r2SCAN with HSE06 band edges run on sinoite (disilicon dinitride oxide), Re replacing Si (remark: spin-orbit coupling matters here, and is left out; less sure for a partly filled d or f shell; an unsure finite-size correction; the host's gap may be too narrow) finished: (3−/2−) level relative to the valence band maximum = 5.63 eV, (3−/2−) level's depth below the conduction band minimum = 0.98 eV
LAK on r2SCAN geometries run on amorphous InGaZnO4 of low density (5.53 g/cm³), H atom (neighbours Zn at 1.55 Å (which has 2 O), Zn at 1.81 Å (4 O); nearest O at 2.56 and 2.56 Å) at an O vacancy holding two H (charge 0; as two H on metals; the missing O was bonded to 3 In and 1 Ga; nearest metals Ga at 1.9 Å, In at 2.3 Å, In at 2.4 Å, In at 2.8 Å and In at 3.6 Å) (remark: such values missed their lab check, which had only other elements; a learned potential made the glass; includes a lasting rearrangement of the glass) finished: ²H quadrupolar coupling constant (C_Q) = 0.078 MHz, EFG tensor asymmetry = 0.27
r2SCAN-D4//ωB97X-D3(BJ) (ωB97X-V for some structures) run on gas-phase reaction WCl5 + cyclo[CH2SiH2CH2SiH2] → W(CH2SiH2CH2SiH2Cl)Cl4, second reactant: a molecular model of a carbosilane ring of two Si; surface modeled: a low-k organosilicate (remark: not checked against measurements; strong spin-orbit coupling is left out) finished: activation enthalpy ΔH‡ at 298 K for the doublet pathway from isolated reactants = 74.6 kJ/mol
rev-vdW-DF2 run on Ta((CH3)3CN) adsorbed on Al-terminated Al3Ta(110) (remark: this method missed its lab check) finished: formation energy relative to Ta(s), CH4(g), NH3(g) and H2(g) = 3.01 eV
CCSD(T)//PBE0-D3(BJ) run on the gas-phase reaction GaH2(SH) → GaH + H2S (remark: not checked against measurements) finished: reaction enthalpy ΔHr at T = 298 K = 150.8 kJ/mol
RPBE run on (114)[1-10] Σ9 symmetric tilt grain boundary in fcc silver (remark: not checked against measurements; a lower structure may exist; may depend on the cell's size) finished: work of separation per unit area = 1.10 J m⁻²
PBEsol run on diffusion of the interstitial C in bulk C11b WSi2 (remark: not checked against measurements) finished: migration energy = 0.92 eV
r2SCAN+rVV10//rev-vdW-DF2 run on N2 adsorbed on Al/Rh-terminated RhAl(110) (remark: the same calculation in rev-vdW-DF2 missed its lab check on binding energies) finished: ΔG of adsorption at 200 °C and a pressure of 10 Pa, harmonic adsorbate model = 0.45 eV, ΔG of adsorption at 300 °C and a pressure of 10 Pa, harmonic adsorbate model = 0.67 eV, ΔG of adsorption at 400 °C and a pressure of 10 Pa, harmonic adsorbate model = 0.88 eV